Computed values

We ran r2SCAN on LaIr3Si2 (lanthanum iridium silicide) [Cccm, No. 66] and found that its density ρ is 12.81 g/cc, its energy above the lowest-energy combination of other phases is 12 meV/atom, its crystal binding energy relative to isolated atoms is 6.80 eV atom⁻¹ and its Fermi-level density of states is 0.24 per eV per atom.

We ran PBE on the Sr-Hg compound Sr3Hg [Pnma, No. 62] and found that its density ρ is 4.30 g/cc, its energy above the lowest-energy combination of other phases is 1 meV/atom, its crystal binding energy relative to isolated atoms is 1.54 eV atom⁻¹ and its Fermi-level density of states is 1.20 per eV per atom.

When U10Si9 [C2/m] is calculated with r2SCAN, the density ρ is 12.55 g/cc, the crystal binding energy relative to isolated atoms is 5.43 eV atom⁻¹ and the Fermi-level density of states is 0.99 per eV per atom.

We ran r2SCAN on the Y-Ru-Cu-Ag compound Y12Ru2Cu2Ag3 [Immm, No. 71] and found that its density ρ is 5.85 g/cc, its energy above the lowest-energy combination of other phases is 80 meV/atom, its crystal binding energy relative to isolated atoms is 4.33 eV atom⁻¹ and its Fermi-level density of states is 0.95 per eV per atom.

We ran r2SCAN+D4 on (N2H4)(Se6Br4) [P-1, No. 2] and found that its density ρ is 3.89 g/cc.

We ran PBE on the Sr-Ag compound SrAg2 [Fd-3m, No. 227] and found that its density ρ is 6.71 g/cc, its energy above the lowest-energy combination of other phases is 86 meV/atom, its crystal binding energy relative to isolated atoms is 2.45 eV atom⁻¹ and its Fermi-level density of states is 0.67 per eV per atom.

We ran r2SCAN+U on NaMn2F6 (sodium manganese fluoride) [R3, No. 146] and found that its density ρ is 3.54 g/cc and its energy above the lowest-energy combination of other phases is 60 meV/atom.

When K2Ag4Cr3O12 [P1] is calculated with r2SCAN+U, the density ρ is 4.44 g/cc and the energy above the lowest-energy combination of other phases is 20 meV/atom.

When Si9Sb [P-3m1] is calculated with r2SCAN+rVV10, the density ρ is 2.88 g/cc, the energy above the lowest-energy combination of other phases is 32 meV/atom and the crystal binding energy relative to isolated atoms is 4.58 eV atom⁻¹.

When Rb2KInF6 (rubidium potassium indium fluoride) [P21/c, No. 14] is calculated with r2SCAN, the density ρ is 3.88 g/cc and the crystal binding energy relative to isolated atoms is 4.00 eV atom⁻¹.

We ran r2SCAN on LiSn2Te3 (lithium tin telluride) [P-3m1, No. 164] and found that its density ρ is 5.93 g/cc, its energy above the lowest-energy combination of other phases is 17 meV/atom, its crystal binding energy relative to isolated atoms is 2.95 eV atom⁻¹ and its Fermi-level density of states is 0.44 per eV per atom.

We ran r2SCAN on YbMnB4 (ytterbium manganese boride) [Cmmm, No. 65] and found that its density ρ is 8.00 g/cc, its energy above the lowest-energy combination of other phases is -81 meV/atom, its crystal binding energy relative to isolated atoms is 5.61 eV atom⁻¹ and its Fermi-level density of states is 0.14 per eV per atom.

We ran r2SCAN on Ga4Se5S [P1, No. 1] and found that its density ρ is 4.76 g/cc, its energy above the lowest-energy combination of other phases is 4 meV/atom and its crystal binding energy relative to isolated atoms is 3.41 eV atom⁻¹.

When K2Tl3Mo2I11 (potassium thallium molybdenum iodide) [C2/m, No. 12] is calculated with r2SCAN+U, the density ρ is 4.56 g/cc and the energy above the lowest-energy combination of other phases is 61 meV/atom.

When the Mn-Cu-In compound MnCu4In [F-43m, No. 216] is calculated with r2SCAN, the density ρ is 8.53 g/cc, the energy above the lowest-energy combination of other phases is -12 meV/atom, the crystal binding energy relative to isolated atoms is 3.59 eV atom⁻¹ and the Fermi-level density of states is 0.30 per eV per atom.

We ran r2SCAN on MnIn2SnP4 (manganese indium tin phosphide) [I-4, No. 82] and found that its density ρ is 4.42 g/cc, its energy above the lowest-energy combination of other phases is 42 meV/atom and its crystal binding energy relative to isolated atoms is 3.42 eV atom⁻¹.